| Crystal | Symmetry | Case | Functional | Remark | Result |
|---|---|---|---|---|---|
| bare monoclinic HfO2(-111) | - | C atom (bonded to N and 2 C; one of 2 alike) of intact adsorbed benzotriazole, coverage 0.76 per nm² | HSE06 ΔSCF on r2SCAN+rVV10 geometries | not checked against measurements; at best metastable, as a reacted form is lower | core-level C 1s binding-energy shift (relative to C bonded to N and 2 C in gaseous benzotriazole, a mean over 2 such atoms) 0.50 eV |
| second transition state in the aqueous cleavage of the Si-N bond of Si(NH2)2-NH in the ring Si(NH2)2NH(SiH2NH)3 (a cluster model of silicon nitride) by water (helped by H3PO4) | - | 3 further explicit waters, etchant at 1 mol/L, associative path; at this point: 2 H transfers | B3LYP-D4/C-PCM | - | internuclear distance of the scissile Si–N bond to the leaving group 1.748 Å; imag. freq. (abs. value) 633 cm-1 |
| theta-alumina | C2/m, monoclinic | Mg–vacancy defect pair (MgAl–VAl), charge -1, spin 3/2, on the Al site with 4 O at a mean 1.77 Å and the Al site with 6 O at a mean 1.93 Å, about Cs symmetry, nucleus: Al with 6 O at 1.82 to 1.95 Å, 4.78 Å from the atom with the most spin, mean of 2 alike | HSE06 | the ground state is unsure; the isotropic part lacks core polarization | isotropic hyperfine parameter a for ²⁷Al -12.2 MHz; ²⁷Al anisotropic hyperfine constant b (A∥ = a + 2b) 0.50 MHz |
| the reaction HCOOH* → HCOO* + H* on Mo(110) precovered with 2.7 N(CH3)2 per nm² | - | 1.12 nm² cell | optB88-vdW//rev-vdW-DF2 | the same calculation in rev-vdW-DF2 missed its lab check on clean surfaces' barriers | reaction barrier measured from the adsorbed reactant 0.44 eV; reverse E_a relative to isolated adsorbed products 1.84 eV; change in apparent activation energy relative to the clean surface, both measured from the gas phase -0.14 eV |
| MeOH adsorbed on Si(111), with one F on each top Si atom | - | coverage 0.87 per nm², intact | RPBE-D3//r2SCAN+rVV10 | not checked against measurements; an idealized termination | adsorption energy (negative if bound) -0.15 eV |
| magnesium cadmium telluride (Mg₃CdTe₄) | P4̄3m, cubic | C replacing Cd (CCd), an ordered alloy | r2SCAN+rVV10 | - | C site-projected magnetic moment inside the PAW augmentation sphere, defect charge -1 0.42 μ_B |
| the aqueous cleavage of the Si-O bond of Si(CH3)2F-OSiH3 (a cluster model of a low-k organosilicate) by water (helped by H3PO4) | - | 3 further explicit waters, etchant at 1 mol/L, associative path | B3LYP-D4/C-PCM | this method missed its lab check | Gibbs energy change at 25 °C on going from the structure at the foot of the ωB97M-V barrier to the one at its top 92.8 kJ mol⁻¹ |
| the reactant complex of the gas-phase ligand exchange SiH3N(CH3)2 + TiCl4 → SiH2ClN(CH3)2 + TiHCl3 | - | singlet | ωB97X-D3(BJ) | - | d(Ti–H) for the bond formed by the reaction 3.38 Å; Mayer bond order of the Ti–H bond formed in the reaction 0.00 |
| clean Co(0001) | - | C atom (in C2H6N; bonded to 3 H and N; one of 2 alike) of the adsorbed product of the step Ti(NMe2)4 → Ti(NMe2)3* + NMe2*, coverage 1.19 per nm² | PBEsol ΔSCF on r2SCAN+rVV10 geometries | its lab check passed, but had no case like this; the product may have lower forms | C 1s BE (vs. E_F, one-point calibration to experiment) 285.04 eV |
| gas-phase ligand exchange Ta((CH3)3CN)(N(CH3)2)3 + SiH2Cl2 → Ta((CH3)3CN)(N(CH3)2)2Cl + SiH2ClN(CH3)2 | - | - | PW6B95-D3(BJ)//ωB97X-D3(BJ) | not checked against measurements | enthalpy of the singlet transition state for step 2 of 2 relative to the separated reactants at 298 K -12.5 kJ mol⁻¹ |
| wurtzite gallium nitride | - | As–Li defect pair (As_N–Liᵢ), in its lowest form at each charge | HSE06 | not checked against measurements | ΔE^f (q = +1, E_F = E_v, hydrostatic, ΔV/V_0 = -1.5%) 412 meV; ΔE^f (q = +1, E_F = E_v, hydrostatic, ΔV/V_0 = +1.5%) -401 meV; strain-induced shift in formation energy under -2% in-plane biaxial strain on (001), q = +1, E_F = E_VBM 895 meV; strain-induced shift in formation energy under +2% in-plane biaxial strain on (001), q = +1, E_F = E_VBM -702 meV; formation enthalpy change of the defect in charge state +1 with uniaxial loading along [100] to -1% strain, preferred orientation, Fermi energy at the valence-band edge 181 meV; formation enthalpy change of the defect in charge state +1 with uniaxial loading along [100] to +1% strain, preferred orientation, Fermi energy at the valence-band edge -113 meV |
| bare anatase TiO2(101) | - | surface Ti atom (bonded to 5 O, and to C of the adsorbate; 0.8 Å below the adsorbate-free surface's top heavy atom) beside intact adsorbed CO, coverage 0.86 per nm² | r2SCAN+rVV10 | - | min. Ti-O bond distance 1.81 Å; largest bonded Ti–O distance 2.04 Å; distance from surface Ti to the bonded C atom of the adsorbate 2.48 Å |
| bare InAs (110) substrate | - | surface In atom (bonded to 3 As, and to N of the adsorbate; level with the adsorbate-free surface's top heavy atom) beside the adsorbed product of the step SiH3(NiPr2) → SiH3* + NiPr2*, coverage 0.64 per nm² | HSE06 ΔSCF on r2SCAN+rVV10 geometries | its lab check passed, but had no case like this; the product may have lower forms | E_B(In 3d5/2) − E_B(substrate In 3d5/2) -0.23 eV |
| amorphous In-Ga-Zn oxide (In:Ga:Zn = 1:2:1) | - | Zn atom (bonded to 4 O; 3.94 Å from the defect) at an O vacancy (charge +2; the missing O was bonded to 1 In, 1 Ga and 1 Zn; nearest metals Ga at 1.9 Å, Zn at 2.1 Å, In at 3.0 Å, In at 3.1 Å and In at 3.4 Å) | r2SCAN | such values missed their lab check; a learned potential made the glass; the structure isn't a minimum in HSE06; includes a lasting rearrangement of the glass | ⁶⁷Zn quadrupole coupling C_Q (eQV_zz/h) 25.2 MHz; η_Q 0.73 |
| a single Ni adatom at a B step (with a triangular microfacet) of Mg(0001) | - | - | RPBE | the same calculation in r2SCAN+rVV10 missed its lab check on barriers; the adatom is metastable, as it's lower once it enters or rearranges the surface | E_d on the upper terrace (hop mechanism) 0.082 eV; hopping activation energy along the base of the step 0.265 eV; descent saddle-point energy for the hop mechanism, relative to the upper-edge adsorption site 0.635 eV; E_ES (hopping), descent saddle relative to terrace saddle 0.494 eV; step-descent barrier by exchange, from the upper step edge 0.000 eV; Ehrlich–Schwoebel barrier for exchange (step-descent saddle energy minus terrace saddle energy) -0.140 eV |
| uncoated RuAl(110) substrate | - | ordered monolayer of the amine C10H6F17N (R-NH2 → RNH2*, R = 1H,1H,2H,2H-perfluorodecyl) | r2SCAN+rVV10 on rev-vdW-DF2 geometries | this kind of calculation missed its lab check; r2SCAN+rVV10's magnetism here may be an artefact | surface density that minimises the energy per adsorbed molecule (2.28, 2.66 and 3.19 compared) 2.28 molecules/nm² |
| initially bare rutile GeO2(110), after replacing 0.9 O per nm² by 2 Cl each | - | 1.07 nm² cell | r2SCAN+rVV10 | sensitive to the slab's thickness | number of broken back bonds per cell 0 |
| SiH₄* dissociating to SiH₃* + H* on Co/Si-terminated CoSi(100) at 0.6 iPr-dad/nm² | - | 1.56 nm² cell, iPr-dad: 1,4-diisopropyl-1,4-diazabutadiene | r2SCAN+rVV10//rev-vdW-DF2 | the same calculation in rev-vdW-DF2 missed its lab check on clean surfaces' barriers; the saddle has no imaginary mode on a rigid slab; the energy of spin polarization is rev-vdW-DF2's; the saddle is mainly another motion than the bond's breaking; the slab's lower magnetic state isn't used | apparent activation barrier, referenced to the gas-phase reactant -1.28 eV |
| a shorted capacitor of polar (Pca21) HfO2 (111) between Ru(0001) electrodes | - | 6 cation planes thick, hcp Ru strained to fit the film, abrupt single-domain model, polarization counted from cubic fluorite, with 1/2 O removed for each outermost cation at its top interface, polarized away from the top interface | TASK on r2SCAN+rVV10 geometries | the same calculation in HSE06 missed its lab check | Φ_n (P pointing away from the interface) 2.41 eV; electron Schottky barrier height with polarization pointing toward the interface 2.83 eV; Φ_p (P pointing away from the interface) 3.41 eV; hole barrier height for polarization directed toward the interface 2.99 eV |
| titanium disilicide | Fddd, orthorhombic | freestanding 0.87-nm-thick (111)-oriented thin film, with a the shortest axis and c the longest, 14 atomic layers, both faces Si-terminated and cut 0.28 Å above the next Si layer, with 4.4 F atoms/nm² adsorbed in an ordered layer on the top face, 300 K, current along [1-10] | r2SCAN | not checked against measurements | ballistic conductance per unit width 4.03 G₀/nm; ballistic conductance per unit cross-sectional area 0.359 ×10¹⁵ S/m²; per-area ballistic conductance ratio (G/A)/(G/A)_bulk 0.578; conductivity ratio σ/σ_bulk assuming equal, constant relaxation times 0.309 |
| atomic H adsorbed on Si-terminated tetragonal WSi2(112) precovered with 9.6 Si per nm² | - | 1.24 nm² cell | rev-vdW-DF2 | this method missed its lab check on clean surfaces; the surface itself rearranges | formation energy referenced to gas-phase H₂ -0.42 eV; adsorption energy difference from the bare surface (positive if weaker) 0.16 eV |
| non-crystalline GeSe | - | reaction Ge-Ge + CH3OH → Ge-OCH3 + H-Ge of one molecule with one Ge-Ge bond, at one 2.72 Å bond picked as typical, with the attacked Ge bonded to 2 Se and 1 Ge, and the leaving Ge to 2 Se and 2 Ge at angles of 114°, 115° and 127° to the bond | transition-state theory on r2SCAN+rVV10 | not checked against measurements; a learned potential made the glass; no tunnelling or back reaction | log10 of the frequency factor in s⁻¹ at 25 °C, zero-point term included 14.8; base-10 logarithm of the unimolecular rate constant in s⁻¹ for reaction of the pre-reactive complex at 400 °C 3.6; log10 of the frequency factor in s⁻¹ at 400 °C, zero-point term included 13.5; base-10 logarithm of the unimolecular rate constant in s⁻¹ for reaction of the pre-reactive complex at 900 °C 7.5; log10 of the frequency factor in s⁻¹ at 900 °C, zero-point term included 13.2 |
| clean Cu(111) | - | C atom (bonded to 3 H and O; one of 2 alike) of intact adsorbed SiMe2(OMe)2, coverage 1.14 per nm² | PBEsol ΔSCF on r2SCAN+rVV10 geometries | not checked against measurements; the hole is probably overscreened in this small cell | core-level C 1s binding-energy shift (relative to C bonded to 3 H and O in gaseous SiMe2(OMe)2, after adding the adsorbate-free surface's work function) -0.64 eV |
| formation of [TeO₂(C₆H₄O₂)(OH)₂]²⁻(aq) and H⁺(aq) from [TeO(C₆H₄O₂)(OH)₃]⁻(aq) | - | ligand, in any protonation state: catecholate | ωB97M-V/SMD//B3LYP-D4 with no outer waters and a literature proton hydration energy | this method missed its lab check; the method's mean absolute error on like measurements is 4.1 log units | pKa (25 °C) 11.8; standard molar Gibbs energy of reaction at 25 °C 67.4 kJ mol⁻¹ |